We ran DFT (LDA) on trigonal GaSbTeO6 (space group P312) (remark: doubtful: it relaxed to a cell whose proportions differ from the given one's by over 8%) and found that its lowest zone-center optical phonon frequency (negative if imaginary) is 73.29 cm⁻¹, its average electronic part of the relative permittivity is 5.966 and its orientationally averaged refractive index in the long-wavelength limit is 2.442.
We ran DFT (LDA) on cubic lead hexafluorozirconate (space group Fm-3m) and found that its lowest zone-center optical phonon frequency (negative if imaginary) is -25.71 cm⁻¹.